First-principles data

We ran PBEsol on HSE06 geometries on S on P's site next to a vacancy of P in zinc-blende InP [F-43m] (charge +1, spin 1/2, about C1 symmetry, nucleus: P with 4 In at 2.54 to 2.56 Å, 2.56 Å from the atom with the most spin) (remark: this charge is never the stable one) and found that its spin-up minus spin-down electron count in the atom's Voronoi cell is 0.073 electrons.
We ran HSE06 on a defect pair of a Ti substitutional on Hf and a N substitutional on O in monoclinic hafnium oxide (charge 0, spin 1/2, on the O site with 3 Hf at a mean 2.08 Å, about C1 symmetry, nucleus: Hf with 6 O at 2.04 to 2.24 Å and 1 N at 2.16 Å, 2.16 Å from the atom with the most spin) (remark: this charge is never the stable one) and found that its spin-up minus spin-down electron count in the atom's Voronoi cell is 0.004 electrons and its d-orbital spin population in the atom's PAW sphere is -0.001 electrons.
When a defect pair of a P substitutional on Si and a Mg substitutional on Si in β-silicon nitride (charge +1, spin 1, about C1 symmetry, nucleus: Si with 4 N at 1.72 to 1.74 Å, 3.54 Å from the atom with the most spin) is calculated with HSE06, the spin-up minus spin-down electron count in the atom's Voronoi cell is 0.000 electrons, the integrated s spin density inside the atomic PAW sphere is -0.004 electrons, the N_p↑ − N_p↓ in the atom's PAW sphere is -0.008 electrons and the d-orbital spin population in the atom's PAW sphere is 0.006 electrons.
We ran PBEsol on HSE06 geometries on a defect pair of an Y substitutional on Al and a Ti substitutional on Al in aluminum nitride (charge -1, spin 1, about Cs symmetry, nucleus: Y with 5 N at 2.12 to 2.80 Å, part of the defect, 3.11 Å from the atom with the most spin) and found that its spin-up minus spin-down electron count in the atom's Voronoi cell is 0.094 electrons.
When a defect pair of a Li interstitial defect and a monovacancy in silicon (charge +1, spin 1, about C3v symmetry, nucleus: Si with 4 Si at 2.36 to 2.37 Å, 3.69 Å from the atom with the most spin, mean of 3 alike) is calculated with PBEsol on HSE06 geometries, the spin-up minus spin-down electron count in the atom's Voronoi cell is 0.032 electrons.
We ran HSE06 on a defect pair of a Ti substitutional on Zr and a F substitutional on O in monoclinic zirconia [P2_1/c] (charge -1, spin 1, on the O site with 3 Zr at a mean 2.09 Å, about C1 symmetry, nucleus: F with 2 Zr at 2.15 to 2.26 Å and 1 Ti at 2.20 Å, part of the defect, 2.2 Å from the atom with the most spin) and found that its spin-up minus spin-down electron count in the atom's Voronoi cell is 0.022 electrons and its N_p↑ − N_p↓ in the atom's PAW sphere is 0.002 electrons.
We ran HSE06 on a defect pair of a native N interstitial and a Sc substitutional on Ga in gallium nitride (charge 0, spin 1/2, about C1 symmetry, nucleus: Sc with 5 N at 2.01 to 2.16 Å, part of the defect, 2.01 Å from the atom with the most spin) and found that its spin-up minus spin-down electron count in the atom's Voronoi cell is -0.005 electrons, its integrated s spin density inside the atomic PAW sphere is -0.001 electrons, its N_p↑ − N_p↓ in the atom's PAW sphere is 0.001 electrons and its d-orbital spin population in the atom's PAW sphere is -0.010 electrons.
When a Tc substitutional on Sn in tetragonal rutile tin dioxide (charge +2, spin 1/2, about D2h symmetry, nucleus: Tc with 6 O at 1.89 to 1.93 Å, part of the defect and with the most spin) is calculated with DD-PBE0 on HSE06 geometries, the spin-up minus spin-down electron count in the atom's Voronoi cell is 0.842 electrons.
We ran r2SCAN on HSE06 geometries on a defect pair of a P substitutional on Si and a Mg substitutional on Si in 4H-silicon carbide (4H polytype, charge 0, spin 1/2, on the quasi-cubic site of Si and the quasi-cubic site of Si, about C1 symmetry, nucleus: Si with 4 C at 1.85 to 1.91 Å, 1.85 Å from the atom with the most spin) and found that its spin-up minus spin-down electron count in the atom's Voronoi cell is 0.001 electrons.
We ran HSE06 on a Cr substitutional on Ga in gallium phosphide (charge 0, spin 3/2, about C3v symmetry, nucleus: P with 4 Ga at 2.35 to 2.36 Å, 5.9 Å from the atom with the most spin, mean of 3 alike) and found that its spin-up minus spin-down electron count in the atom's Voronoi cell is 0.003 electrons, its integrated s spin density inside the atomic PAW sphere is 0.001 electrons and its N_p↑ − N_p↓ in the atom's PAW sphere is 0.001 electrons.
We ran HSE06 on a Co substitutional on Ti in rutile (titanium dioxide) (charge -1, spin 2, about D2h symmetry, nucleus: Co with 6 O at 1.97 to 2.01 Å, part of the defect and with the most spin) (remark: the ground state is unsure) and found that its spin-up minus spin-down electron count in the atom's Voronoi cell is 3.217 electrons, its N_p↑ − N_p↓ in the atom's PAW sphere is 0.005 electrons and its d-orbital spin population in the atom's PAW sphere is 3.185 electrons.
When a defect pair of a vacancy on the Mg sublattice and a N substitutional on O in magnesium oxide (charge -1, spin 1, about C2v symmetry, nucleus: O with 6 Mg at 2.09 to 2.11 Å, 3.01 Å from the atom with the most spin, mean of 2 alike) is calculated with r2SCAN on HSE06 geometries, the spin-up minus spin-down electron count in the atom's Voronoi cell is -0.004 electrons.